Computed values

gas-phase TS for protolytic formation of Mo(NH2NH)F5 from MoF6 and N2H4 with release of HF, reaction path with 2S+1 = 1
functional: ωB97X-D3(BJ)
magnitude of the imaginary wavenumber: 186 cm^-1
sum of Hirshfeld charges on the atoms of the first reactant: -0.17 e

gaseous MoH(CH2CHCH2)(SiH3)Cp(CO)
functional: ωB97X-D3(BJ)
molecular dipole moment: 3.37 D

OH/H-terminated Si(100)-(2×1) (one of each per dimer, all OH on the same side of the dimer row), cell's unreacted Si-H bonds (4, held in place) around the step O-H* + SiMe3(NMe2) → O-SiMe3* + HNMe2, in-plane cell area of 1.2 nm²
functional: PBEsol Born charges
remark: not checked against measurements; rough, from few k-points
ΣI_IR of their stretches (before the step, E ∥ surface normal): 55 km/mol

(011) surface of non-polar orthorhombic (Pbcn) ZrO2, with water at a chemical potential of -1.5 eV from a free molecule's energy at 0 K, lowest termination found
functional: r²SCAN+rVV10
remark: not checked against measurements; the Pbcn crystal isn't quite a minimum
water coverage: 5.2 H2O per nm²

near-interface arsenic dangling bond (backed by two gallium atoms and one aluminum atom) in a stack of Al2O3 on arsenic-terminated GaAs(001), 1.0 Å into the GaAs from interface 2, the lower As-terminated (001) face of GaAs against Al2O3, total charge 0, reaction: As• + H2 → As-H + H
functional: r²SCAN+rVV10
remark: one path at one site in one model; the released atom ends up bonded, not free; not checked against measurements
energy of the initial state relative to the neutral passivated site alone and a free H atom: -1.68 eV
energy of the transition state relative to the neutral passivated site alone and a free H atom: -1.20 eV

3C-SiC (F-43m) with As on 6.25% of the C sites (3.0×10²¹ cm⁻³), periodic array of neutral dopants, at the undoped r2SCAN lattice, no spin-orbit coupling
functional: LAK on r²SCAN geometries
remark: the same calculation in HSE06 missed its lab check; the Fermi level is uncertain
Fermi energy measured from the top of the valence band: 2.436 eV

bare Mo(110), surface Mo atom (bonded to H and 10 Mo; level with the adsorbate-free surface's top heavy atom; one of 4 alike) beside reacted H2S (split into S (on Mo) and 2 × H (on Mo)), coverage 0.89 per nm²
functional: r²SCAN on r²SCAN+rVV10 geometries
remark: other products may be lower
ground-state q_Bader(Mo): 0.13 e
Bader charge of Mo with the core hole (hole charge included): -0.32 e

4H-silicon carbide, C vacancy, most stable geometry for each charge state
functional: hybrid DFT (HSE06)
remark: not checked against measurements
lowest of the three principal elastic dipole components, charge +2, Fermi level pinned to the VBM (positive = lattice dilation): -4.7 eV
middle eigenvalue of the elastic dipole tensor, charge state +2, E_F at the valence band maximum (positive for lattice expansion): 1.8 eV
P_max(q = +2, E_F = E_VBM), largest eigenvalue of the elastic dipole tensor (positive = expansion): 1.8 eV

gaseous SnMe3Cl⁻, doublet, anion of: chlorotrimethyltin
functional: ωB97X-D3(BJ)
highest Hirshfeld spin density on any one methyl ligand: 0.19
Cl Hirshfeld spin population: 0.17

(0001)-oriented α-Al2O3 with a hydroxylated surface, 15.3 bridge-bonded OH per nm², reaction O-SiMe3* + Al2Me6 → O-Al2Me5* + SiMe4 (inhibitor's displacement; following O-H* + SiMe3(NMe2) → O-SiMe3* + HNMe2; the grafted Si is bonded to one O of the surface), A = 1.37 nm² per surface cell
functional: RPBE//r²SCAN+rVV10
remark: not checked against measurements; other bonds change too
ΔE_rxn from the separated reactants to the separated products: -0.70 eV
pre-desorption reaction energy, from separated reactants to adsorbed products: -0.44 eV
energy needed to release the adsorbed product into the gas phase: -0.26 eV

a-InGaO (In:Ga = 3:1), O atom (bonded to 4 In; 3.18 Å from the defect) at an O vacancy (charge +2; the missing O was bonded to 4 In; nearest metals In at 2.3 Å, In at 2.3 Å, In at 2.5 Å, In at 3.0 Å and In at 3.2 Å)
functional: HSE06 on r²SCAN geometries
remark: such values missed their lab check; a learned potential made the glass; includes a lasting rearrangement of the glass
nuclear quadrupole coupling constant C_Q of ¹⁷O: 4.38 MHz

InGaZnO4 [P2/m], Tc on Ga's site, with its cations ordered, in its lowest form at each charge
functional: DFT (r2SCAN)
remark: the supercell may bias an open shell's anisotropy; not checked against measurements
slope of the defect formation energy versus biaxial strain in the (001) plane (tensile positive) for charge state 0: -98 meV/%
slope of defect formation energy vs. axial tensile strain, uniaxial stress in the [100] direction, q = 0: 7 meV/%